DFT results

crystal & space group & system & functional & remark & result \\
\hline
amorphous oxide with a metal composition of In:Ga:Zn = 5:1:3 & - & O atom (neighbours Ga at 1.95 Å (which has 4 O), In at 2.10 Å (6 O), In at 2.12 Å (6 O); 3.27 Å from the defect) at an O vacancy (charge 0; the missing O was bonded to 1 Ga and 2 Zn; nearest metals Ga at 1.6 Å, Zn at 1.7 Å, Zn at 1.7 Å, Zn at 3.0 Å and Zn at 3.2 Å) & r2SCAN ΔSCF & not checked against measurements; a learned potential made the glass & ΔBE(O 1s) relative to the O mean in the defect-free film -0.14 eV \\
aqueous [Cu(C2H6O2)(H2O)5]²⁺ & - & octahedral, doublet, ligand bound by 1 alcohol OH, protonated at alcohol O and coordinated alcohol O; ligand, in any protonation state: ethylene glycol & B3LYP-D4/C-PCM with no outer waters & - & maximum harmonic frequency ω$_{max}$ 3841 1/cm \\
bare Cu(111) slab & - & inhibitor layer of phenol (bound by phenol → C6H5O* + ½ H2), 1.48 nm² cell & optB88-vdW//r2SCAN+rVV10 & r2SCAN+rVV10 missed its lab check on layers' densities and losses & differential reaction energy per molecule between coverages of 0 and 0.7 nm⁻² -0.31 eV; differential reaction energy per molecule between coverages of 0.7 and 1.3 nm⁻² -0.46 eV; differential reaction energy per molecule between coverages of 1.3 and 2 nm⁻² -0.45 eV; differential reaction energy per molecule between coverages of 2 and 2.7 nm⁻² -0.54 eV; differential reaction energy per molecule between coverages of 2.7 and 3.4 nm⁻² -1.14 eV; differential reaction energy per molecule between coverages of 3.4 and 4 nm⁻² -0.37 eV \\
Be/Ti co-substituted wurtzite AlN with cation-site fractions of 25% Be and 25% Ti & - & stress-free, one quasi-random Al24Be12Ti12N48 cell & DFT (LDA) & the same calculation in r2SCAN+rVV10 missed its lab check & ε$_{xx}$^∞ (x ⊥ c) 6.07; ion-clamped dielectric constant parallel to c 6.59 \\
(-111) surface of monoclinic HfO$_{2}$, bare at first, then loaded with 5.3 HF per nm² & - & removal of one surface atom as HfF4(g), 1.31 nm² cell & r2SCAN+rVV10 & not checked against measurements; a rebuilt layer, which a real surface needn't reach; an upper bound & removal energy at the easiest site found, with any ligands taken from the surface 7.37 eV \\
amorphous oxide with a metal composition of In:Ga:Zn = 2:1:3 & - & Zn atom (bonded to 4 O; to 5 O without the defect; 3.79 Å from the defect) at an O vacancy holding one H (charge -1; as H on metal; the missing O was bonded to 2 In and 1 Zn; nearest metals Zn at 1.8 Å, In at 2.1 Å, In at 2.3 Å, In at 3.3 Å and In at 3.4 Å) & HSE06 on r2SCAN geometries & such values missed their lab check; a learned potential made the glass; metals trap two of the electrons, and in HSE06 such forms are almost never as stable as charge +1; includes a lasting rearrangement of the glass & ⁶⁷Zn NMR quadrupolar coupling parameter C_Q -25.3 MHz \\
amorphous Ta$_{2}$O$_{5}$ with 4.7 OH per 100 Å² of surface & - & reaction [C5H7O2]* + HfCl4 → Cl* + [C5H7O2]HfCl3* at a full inhibitor layer of acetylacetone (enol) (bound by Hacac + OH* → C5H7O2* + H2O; 3.1 per nm²), less one molecule per cell,, 1.27 nm² cell & rev-vdW-DF2//r2SCAN+rVV10 & not checked against measurements; a higher saddle may lie on the way; from a constrained structure, not a true saddle; one patch of a glass that a learned potential made; the slab has a lower form & E$_{TS}$ relative to the separated reactants -0.62 eV; barrier height measured from the adsorbed state 1.62 eV \\
indium gallium oxide (amorphous, 3 In per 1 Ga) & - & O atom (bonded to 2 In and 2 Ga; to 2 In and 1 Ga without the defect; 2.46 Å from the defect) at an O vacancy holding one H (charge -1; as H on metal; the missing O was bonded to 1 In and 2 Ga; nearest metals Ga at 1.7 Å, Ga at 1.9 Å, In at 2.0 Å, In at 3.2 Å and Ga at 3.2 Å) & DFT-r2SCAN & not checked against measurements; a learned potential made the glass; it may ionize in a larger cell; metals trap two of the electrons, and in HSE06 such forms are almost never as stable as charge +1; without the cell's charged background, about 0.2 eV higher per unit of positive charge; with the core hole its sign may differ & initial-state O 1s core-level binding energy shift relative to the O average in the defect-free film 0.22 eV; ΔE$_{B}$(O 1s, initial state) with respect to the same site in the defect-free cell 0.32 eV \\
rutile GeO$_{2}$ & P4$_{2}$/mnm & Ga$_{\mathrm{Ge}}$ defect, charge -1, no free-carrier scattering, 1e20 defects/cm³, 300 K, relaxation-time approximation & r2SCAN + T-matrix and Boltzmann transport & this method missed its lab check on dopants that give free carriers; the defect's scattering is probably a little low & phonon frequency at 50% thermal conductivity accumulation 4.0 THz; phonon mean free path ℓ at which the normalised accumulated κ is 50% 73 nm \\
Ge(110) with adsorbed H covering the rest of the surface & - & band of the bend of GeH bonded to three Ge (4 modes per cell) at the reacting site before the step SiH3* → SiH* + H2(g) (at two bonded surface atoms (Ge-SiH3 and Ge-H)), 1.4 nm² cell & rev-vdW-DF2 & - & intensity-weighted mean harmonic frequency 534 1/cm \\
O + SiH$_{2}$Cl$_{2}$ → OH + SiHCl$_{2}$ (abstraction, gas phase) & - & - & r2SCAN-D4//ωB97X-D3(BJ) & - & molar reaction enthalpy Δ$_{r}$H at T = 298 K -70.7 kJ/mol \\
WCl* → W* + Cl* on W(110) & - & - & harmonic transition-state theory on optB88-vdW//rev-vdW-DF2 & the same calculation in rev-vdW-DF2 missed its lab check on barriers & log10 k$_{f}$(200 °C) in s⁻¹ 7.3; log10 k$_{f}$(300 °C) in s⁻¹ 8.2; log10 k$_{f}$(400 °C) in s⁻¹ 8.8; log10 of the backward rate constant in site⁻¹ s⁻¹ at 300 °C and unit coverages 9.0 \\
neon–chromium neutral-atom pair in isolation & - & lowest electronic state found, positive if the Cr end is positive & scalar-relativistic r2SCAN & - & electric dipole moment μ(r = 0.9 Å) -2.53 D; electric dipole moment μ(r = 1 Å) -2.53 D; electric dipole moment μ(r = 1.1 Å) -2.31 D; electric dipole moment μ(r = 1.2 Å) -2.05 D; electric dipole moment μ(r = 1.3 Å) -1.90 D; electric dipole moment μ(r = 1.4 Å) -1.89 D \\
NbP & I4$_{1}$md & free-standing [110] nanowire (d = 0.93 nm), 20 atoms per repeat, as Nb10P10 & DFT-r2SCAN & - & broken-bond fraction of the ideal bulk-truncated structure (bulk bonds ≤ 3.06 Å) 23 %; ratio of undercoordinated to total atoms N$_{uc}$/N$_{tot}$ for the ideal bulk truncation 70 % \\
Gd-doped tetragonal (P42/nmc) Hf$_{0.5}$Zr$_{0.5}$O$_{2}$ with Gd on 12.5% of cation sites and compensating vacancies on 3.12% of O sites & - & clamped to the polar phase's (111) plane at 0% biaxial strain, in its own lowest orientation, one quasi-random Hf14Zr14Gd4O62 cell & r2SCAN+rVV10 & the tetragonal cell is distorted, and is tetragonal only on average; nearer to cubic than to tetragonal & effective coordination number of O 3.5; mean bond distance of O to its bonded neighbours 2.169 Å \\
Ta-for-Zr substitution in a freestanding 1T-phase ZrS$_{2}$ monolayer & - & - & rev-vdW-DF2 & such values missed their lab check & (1+/0) CTL above the VBM 0.86 eV; (1+/0) CTL below the CBM 0.27 eV; vacuum-referenced (+1/0) charge transition level -5.73 eV \\
hydroxylated wurtzite ZnO(0001), with 5.6 bridging OH per nm² & - & band of the umbrella of CH3 bonded to Si (3 modes per cell) at the reacting site after the step O-H* + SiMe3(NMe2) → O-SiMe3* + HNMe2, 1.1 nm² cell & rev-vdW-DF2 & such values missed their lab check in r2SCAN+rVV10; the slab has an unscreened polarization field; the product may have lower forms & intensity-weighted mean harmonic frequency 1221 1/cm \\
amorphous Al2O3 with 7.2 OH per nm² & - & inhibitor layer of trimethylamine (bound by NMe3 → NMe3*), 1.11 nm² cell & ωB97M-V//r2SCAN+rVV10 & r2SCAN+rVV10 missed its lab check on layers' densities and losses; another form might fill its gaps; one patch of a glass that a learned potential made; the slab has a lower form; this layer may not form & differential reaction energy per molecule between coverages of 0 and 0.9 nm⁻² -1.50 eV; differential reaction energy per molecule between coverages of 0.9 and 1.8 nm⁻² 0.06 eV \\
Ga$_{2}$O$_{3}$ in the amorphous state & - & Ga atom (bonded to 5 O at 1.89 to 1.95 Å), defect-free, quenched sample 1 & DFT-r2SCAN & such values missed their lab check; a learned potential made the glass & C_Q (e²qQ/h) of ⁷¹Ga 12.4 MHz; electric field gradient asymmetry parameter 0.80 \\
amorphous oxide with a metal composition of In:Ga:Zn = 3:2:1 & - & Ga atom (bonded to 4 O; 3.58 Å from the defect) at an O vacancy holding one H (charge -1; as H on metal; the missing O was bonded to 2 In and 2 Ga; nearest metals In at 2.0 Å, In at 2.3 Å, Ga at 2.3 Å, Ga at 2.3 Å and In at 2.9 Å) & LAK on r2SCAN geometries & such values missed their lab check; a learned potential made the glass; it may ionize in a larger cell; metals trap two of the electrons, and in HSE06 such forms are almost never as stable as charge +1 & C_Q (e²qQ/h) of ⁷¹Ga 25.0 MHz \\
gas-phase reaction e + SiHBrI → SiBrI + H⁺ + 2e & - & - & CCSD(T)//ωB97X-D3(BJ) & not checked against measurements & thermochemical onset at 0 K 15.66 eV \\
gas-phase dissociative electron attachment e⁻ + GaMe2(NMe3) → GaMe(NMe3) + CH3⁻ & - & - & PBE0-D3(BJ)//ωB97X-D3(BJ) & not checked against measurements & thermochemical onset at 0 K 1.76 eV \\
gas-phase dissociation SiF2(NMe2)⁻ → SiF2⁻ + NMe2 & - & - & ωB97M-V//ωB97X-D3(BJ) & not checked against measurements & dissociation energy (T = 0 K) 3.54 eV \\
adsorbed SiCl$_{4}$ on bare Re(0001) & - & coverage 0.95 per nm², intact & r2SCAN+rVV10 & at best metastable, as a reacted form is lower in r2SCAN+rVV10 & shortest bond from adsorbate Cl to surface Re 2.84 Å; largest change in Si-Cl bond length on adsorption 0.014 Å \\